DFT-r2SCAN predicts that F bound to the Ti vacancy in hexagonal titanium diboride (TiB2) (space group P6/mmm) (F coordinated by 1 B, vacancy formation energy included, F referenced to F2 gas and removed Ti to elemental Ti) (remark: not checked against measurements) has an E_sol (no ZPE) of 5.85 eV and a solution energy E_sol including zero-point energy of 5.89 eV. PBEsol on r2SCAN geometries gives an iridium-on-nitrogen substitution in hexagonal Ti2AlN (space group P63/mmc) (remark: not checked against measurements) an Ir impurity formation energy, referenced to bulk Ir and N2 of 7.86 eV. r2SCAN+rVV10 on r2SCAN geometries gives an extra Mo atom in amorphous Y2O3 (charge +1, Fermi level at mid-gap, mean over cells' lowest sites) (remark: not checked against measurements; a learned potential made the glass; the glass settled further in some cells) an incorporation energy with respect to bulk Mo of 1.99 eV and a dissolution energy with respect to a free Mo atom of -4.00 eV. r2SCAN+rVV10 on r2SCAN geometries gives an extra Ge atom in porous organosilicate glass (SiCOH) with two methyl groups to three Si (charge +1, Fermi level at mid-gap, mean over cells' lowest sites) (remark: not checked against measurements; the glass is a bond-switching model) an incorporation energy with respect to bulk Ge of 3.21 eV and a dissolution energy with respect to a free Ge atom of -0.85 eV. DD-PBE0 on r2SCAN geometries gives an extra Rh atom in amorphous TiO2 (charge +3, Fermi level at mid-gap, mean over cells' lowest sites) (remark: not checked against measurements; a learned potential made the glass) a dissolution energy with respect to a free Rh atom of -5.53 eV. DFT-r2SCAN predicts that a hafnium-on-vanadium substitution in hexagonal vanadium aluminum carbide (V2AlC) (space group P63/mmc) (remark: not checked against measurements) has a Hf impurity formation energy, referenced to bulk Hf and bulk V of 0.34 eV. RPBE on r2SCAN geometries predicts that a cadmium-on-tungsten substitution in cubic tungsten mononitride (WN) (space group Pm-3m) (chemical potentials bounded by the elemental phases or spontaneous vacancy formation, competing compounds not considered) (remark: not checked against measurements) has a defect formation energy of dissolved Cd, W-rich chemical potentials, bulk Cd reference of 4.24 eV and a defect formation energy of dissolved Cd, N-rich chemical potentials, bulk Cd reference of 3.77 eV. PBEsol on r2SCAN geometries predicts that an Ni atom inserted into amorphous MgSiO3 (charge state -1, E_F at midgap, averaged over the lowest-energy site of each cell) (remark: not checked against measurements; a learned potential made the glass) has an incorporation energy with respect to bulk Ni of 3.66 eV and a dissolution energy with respect to a free Ni atom of -1.80 eV. DFT-r2SCAN gives Cl trapped at a vacancy of Al in TiAlN2 (space group I41/amd) (Cl next to 6 N and 3 Ti and 1 Al, one Ti atom moved from its own site to a site of Al, including the vacancy's formation, Cl taken from Cl2 gas, removed Al referred to the pure element) (remark: not checked against measurements) an E_sol (no ZPE) of 6.87 eV and a solution energy E_sol including zero-point energy of 6.92 eV. optB86b-vdW on r2SCAN geometries gives a germanium-on-tantalum substitution in hexagonal tantalum nitride (TaN) (space group P-62m) (most stable of the symmetry-inequivalent sites, chemical-potential limits from the pure elements or the onset of spontaneous vacancies, other compounds neglected) (remark: not checked against measurements; may not be converged with the cell's size) a defect formation energy of dissolved Ge, Ta-rich chemical potentials, bulk Ge reference of 3.42 eV and a defect formation energy of dissolved Ge, N-rich chemical potentials, bulk Ge reference of 0.74 eV. DFT-r2SCAN predicts that an osmium-on-boron substitution in hexagonal niobium diboride (NbB2) (space group P6/mmm) (remark: not checked against measurements; the ideal crystal is unstable in this method) has an Os impurity formation energy, referenced to bulk Os and bulk B of 3.49 eV. optB86b-vdW on r2SCAN geometries gives a cobalt-on-molybdenum substitution in cubic Mo3Al (space group Pm-3n) (chemical potentials bounded by the elemental phases or spontaneous vacancy formation, competing compounds not considered) (remark: not checked against measurements) a defect formation energy of dissolved Co, Mo-rich chemical potentials, bulk Co reference of 1.01 eV and a defect formation energy of dissolved Co, Al-rich chemical potentials, bulk Co reference of 0.71 eV. PBEsol on r2SCAN geometries predicts that Ag on C's site in ZrC (space group Fm-3m) (remark: not checked against measurements) has a heat of solution of silver (references: bulk Ag, diamond-phase carbon) of 4.33 eV. DFT-r2SCAN gives an aluminum-on-nickel substitution in cubic trinickel silicide (Ni3Si) (space group Pm-3m) (remark: not checked against measurements) an Al impurity formation energy, referenced to bulk Al and bulk Ni of -0.49 eV. RPBE on r2SCAN geometries predicts that a niobium-on-aluminum substitution in hexagonal Ta2AlC (space group P63/mmc) (remark: not checked against measurements) has a Nb impurity formation energy, referenced to bulk Nb and bulk Al of 0.82 eV. optB86b-vdW on r2SCAN geometries predicts that a beryllium-on-nitrogen substitution in orthorhombic molybdenum mononitride (MoN) (space group Pnma) (remark: not checked against measurements; the perfect host can distort, which makes this less sure) has a Be impurity formation energy, referenced to bulk Be and N2 of 2.95 eV.